Computed values

Within r2SCAN, a dilute B solute on Ge's site in WGe2 (space group I4/mmm) is found to have a solution enthalpy at the solid solubility limit of 1.91 eV and a volume change of -5.6 Å³ per solute atom.
A F_{i}-Si_{Zr} pair in monoclinic ZrO2 (space group P21/c) was studied in HSE06 (remark: Si_Zr–F_i can rearrange into a lower defect; F_i can rearrange into a lower defect), where its pair binding energy (energy cost of separating the pair) for Si_{Zr}^{0} + F_{i}^{1-} ⇌ (Si_{Zr}–F_{i})^{1-} equals 0.90 eV.
Within r2SCAN+rVV10, trigonal TlAgICl (space group P3m1) is found to have an E_above_hull of 62 meV atom⁻¹, a cohesive energy Ec of 2.75 eV atom⁻¹, a mass density of 5.74 g/cm^3 and a DFT+SOC formation energy of -0.630 eV atom⁻¹.
Within r2SCAN, cubic NaBa2OsO6 (space group Fm-3m) is found to have a N(EF) with SOC of 0.35 per eV per atom.
Within r2SCAN, an orthorhombic TaSbO4(110) slab (space group Pnna) (outermost layer O, subsurface O, O, Ta and O, from the bulk band edges) is found to have a conduction band minimum below the vacuum level of 3.60 eV.
Eu on Sr's site in SrMg3SiN4 (space group I41/a) was studied in r2SCAN with HSE06 band edges, where its no. of unpaired electrons for defect charge +1 equals 6, its no. of unpaired electrons for defect charge 0 equals 7 and its no. of unpaired electrons for defect charge -1 equals 8.
The (001) surface of Sr4ZnIn3 (space group P4/mmm) (ending in Zn over Sr and, on the other side, ending in Sr over In) was studied in r2SCAN, where its avg. surface energy γs equals 0.74 J/m² and its mean direction-averaged surface stress (tensile positive) equals -0.2 N/m.
Within DD-RSH-CAM, the point defect H_{i} in monoclinic Ba3In2P4 (space group C2/c) is found to have a transition level ε(1−/1+) measured from the VBM of 0.90 eV and a transition level ε(1−/1+) measured down from the CBM of 1.02 eV.
The point defect F_{O} in tetragonal YZnAsO (space group P4/nmm) (under the most favorable growth conditions for the defect) was studied in r2SCAN with HSE06 band edges (remark: further charges may be stable), where its formation energy E_f of the defect with charge +1 for a Fermi level at the top of the valence band equals -0.33 eV and its formation energy E_f of the defect with charge -1 for a Fermi level at the top of the valence band equals 3.23 eV.
Within DD-RSH-CAM, the point defect Dy_{Nb} in scheelite-type DyNbO4 (remark: further charges may be stable; 4f levels left out) is found to have a transition level ε(2+/3+) measured from the VBM of 0.95 eV, a transition level ε(2+/3+) measured down from the CBM of 5.67 eV, a transition level ε(2−/2+) measured from the VBM of 2.02 eV and a transition level ε(2−/2+) measured down from the CBM of 4.60 eV.
The point defect Mg_{Al} in monoclinic GaAl3N4 (space group Cm) (crystallographic site 2a located at 0.75, 0, 0.08) was studied in r2SCAN with HSE06 band edges (remark: further charges may be stable), where its no. of unpaired electrons for defect charge 0 equals 1 and its no. of unpaired electrons for defect charge -1 equals 0.00.
Within r2SCAN with HSE06 band edges, P vacancy in Ca5Al2P6 (space group Pbam) (site 4h at 0.01 0.41 0.5) (remark: further charges may be stable) is found to have a ZPL for capture of a valence-band hole (initial charge state 0) of 0.66 eV and a relaxation energy for hole capture in charge state 0 of 0.46 eV.
The (10-11) surface of Mn3Ni (space group P63/mmc) (ending in MnNi over MnNi) was studied in r2SCAN, where its work function Φ equals 3.99 eV.
Within r2SCAN, a Pt_{Si}-B_{Si} pair in diamond cubic Si is found to have a pair binding energy (energy cost of separating the pair) for B_{Si}^{1-} + Pt_{Si}^{2+} ⇌ (B_{Si}–Pt_{Si})^{1+} of 0.57 eV, a pair binding energy (energy cost of separating the pair) for B_{Si}^{1-} + Pt_{Si}^{1+} ⇌ (B_{Si}–Pt_{Si})^{0} of 0.35 eV and a pair binding energy (energy cost of separating the pair) for B_{Si}^{1-} + Pt_{Si}^{0} ⇌ (B_{Si}–Pt_{Si})^{1-} of 0.05 eV.
Within r2SCAN with HSE06 band edges, the point defect Zr_{Y} in rock-salt YN (remark: further charges may be stable; Its formation energy is below zero at every Fermi level, so either the crystal takes up this defect in bulk, or a competing phase that would limit it isn't listed) is found to have a transition level ε(0/1+) measured from the VBM of 1.10 eV and a transition level ε(0/1+) measured down from the CBM of 0.00 eV.
Tl8NpS6 (space group R-3) was studied in r2SCAN+rVV10, where its layer thickness d (between outermost atomic centres) equals 6.55 Å, its stacking period per layer in the parent crystal equals 9.12 Å and its shortest distance between atoms in adjacent layers equals 3.59 Å.